ZnHgS2 [I-42d] was studied in PET-MAD-S 1.6 (machine-learned potential), where its C44 equals 31.11 GPa, its frequency of the highest optical mode at Γ in the computed cell equals 308.6 cm^-1, its Poisson's ratio (Voigt–Reuss–Hill average) equals 0.350, its polycrystalline longitudinal sound velocity equals 3.904 km/s, its transverse wave speed c_T in a polycrystalline solid equals 1.877 km/s and its Debye temperature (elastic) equals 222.4 K.

Within SevenNet-l3i5 (machine-learned potential), LaPd2Ag3 [P6/mmm, no. 191] is found to have a C44 of 32.44 GPa, a Poisson's ratio (Voigt–Reuss–Hill average) of 0.341, a polycrystalline longitudinal sound velocity of 3.924 km/s, a transverse wave speed c_T in a polycrystalline solid of 1.928 km/s and a Debye temperature (elastic) of 235.4 K.

BaCa2MgO [P4/mmm, no. 123] was studied in MACE-MPA-0 (machine-learned potential), where its C44 equals 22.56 GPa, its Poisson's ratio (Voigt–Reuss–Hill average) equals 0.286, its polycrystalline longitudinal sound velocity equals 4.234 km/s, its transverse wave speed c_T in a polycrystalline solid equals 2.317 km/s and its Debye temperature (elastic) equals 251.9 K.

wurtzite BeTe [P63mc] was studied in PET-OMAD-S (machine-learned potential), where its C44 equals 34.02 GPa, its frequency of the highest optical mode at Γ in the computed cell equals 511.8 cm^-1, its Poisson's ratio (Voigt–Reuss–Hill average) equals 0.222, its polycrystalline longitudinal sound velocity equals 4.695 km/s, its transverse wave speed c_T in a polycrystalline solid equals 2.808 km/s and its Debye temperature (elastic) equals 329.5 K.

Within SevenNet-l3i5 (machine-learned potential), NaRbK2OI2 [I4mm] is found to have a C44 of 0.85 GPa, a Poisson's ratio (Voigt–Reuss–Hill average) of 0.380, a polycrystalline longitudinal sound velocity of 2.466 km/s, a transverse wave speed c_T in a polycrystalline solid of 1.083 km/s and a Debye temperature (elastic) of 110.8 K.

Ta4WRu3 [I4/mmm, no. 139] was studied in SevenNet-l3i5 (machine-learned potential), where its C44 equals 54.24 GPa, its Poisson's ratio (Voigt–Reuss–Hill average) equals 0.430, its polycrystalline longitudinal sound velocity equals 4.256 km/s, its transverse wave speed c_T in a polycrystalline solid equals 1.493 km/s and its Debye temperature (elastic) equals 199.3 K.

Within MACE-MPA-0 (machine-learned potential), CoNi3Pd2 [P3m1, no. 156] is found to have a C44 of 63.04 GPa, a Poisson's ratio (Voigt–Reuss–Hill average) of 0.326, a polycrystalline longitudinal sound velocity of 5.363 km/s, a transverse wave speed c_T in a polycrystalline solid of 2.725 km/s and a Debye temperature (elastic) of 390.1 K.

Within MACE-MPA-0 (machine-learned potential), LuZr2N3 [I4/mmm, no. 139] is found to have a C44 of 123.1 GPa, a Poisson's ratio (Voigt–Reuss–Hill average) of 0.235, a polycrystalline longitudinal sound velocity of 6.917 km/s, a transverse wave speed c_T in a polycrystalline solid of 4.069 km/s and a Debye temperature (elastic) of 579.5 K.

Within SevenNet-l3i5 (machine-learned potential), Hf2Mo [P-3m1, no. 164] is found to have a C44 of 12.40 GPa, a Poisson's ratio (Voigt–Reuss–Hill average) of 0.463, a polycrystalline longitudinal sound velocity of 3.344 km/s, a transverse wave speed c_T in a polycrystalline solid of 0.876 km/s and a Debye temperature (elastic) of 110.2 K.

Li2CdBr4 [P-42m] was studied in MACE-MPA-0 (machine-learned potential), where its C44 equals 9.79 GPa, its Poisson's ratio (Voigt–Reuss–Hill average) equals 0.304, its polycrystalline longitudinal sound velocity equals 2.371 km/s, its transverse wave speed c_T in a polycrystalline solid equals 1.258 km/s and its Debye temperature (elastic) equals 133.1 K.

AgHg2InSe4 [I-42m, no. 121] was studied in PBEsol, where its C44 equals 21.31 GPa, its frequency of the highest optical mode at Γ in the computed cell equals 198.0 cm^-1, its Poisson's ratio (Voigt–Reuss–Hill average) equals 0.375, its polycrystalline longitudinal sound velocity equals 3.219 km/s, its transverse wave speed c_T in a polycrystalline solid equals 1.440 km/s and its Debye temperature (elastic) equals 159.2 K.

Within PET-OMat-S+D3(BJ) (machine-learned potential), Sn3PtS6Se2 [P3m1, no. 156] is found to have a C44 of 11.11 GPa and a Poisson's ratio (Voigt–Reuss–Hill average) of 0.260.

Within HSE06, ScNbFe4 [F-43m, no. 216] is found to have a C44 of 82.38 GPa, a largest atomic spin magnetic moment of 2.974 μB, a Poisson's ratio (Voigt–Reuss–Hill average) of 0.247, a polycrystalline longitudinal sound velocity of 5.949 km/s, a transverse wave speed c_T in a polycrystalline solid of 3.448 km/s and a Debye temperature (elastic) of 463.0 K.

Within PET-OMat-S (machine-learned potential), V2Nb3N5 [P-6m2, no. 187] is found to have a C44 of 184.3 GPa, a Poisson's ratio (Voigt–Reuss–Hill average) of 0.231, a polycrystalline longitudinal sound velocity of 9.076 km/s, a transverse wave speed c_T in a polycrystalline solid of 5.371 km/s and a Debye temperature (elastic) of 817.6 K.

Within MACE-MPA-0 (machine-learned potential), La2Sc3In2N7 [R3m] is found to have a C44 of 81.15 GPa, a Poisson's ratio (Voigt–Reuss–Hill average) of 0.273, a polycrystalline longitudinal sound velocity of 6.534 km/s, a transverse wave speed c_T in a polycrystalline solid of 3.650 km/s and a Debye temperature (elastic) of 505.6 K.

Cd7Se6Te [R3m, no. 160] was studied in Stillinger-Weber (force field), where its C44 equals 26.75 GPa, its Poisson's ratio (Voigt–Reuss–Hill average) equals 0.265, its polycrystalline longitudinal sound velocity equals 3.926 km/s, its transverse wave speed c_T in a polycrystalline solid equals 2.221 km/s and its Debye temperature (elastic) equals 240.8 K.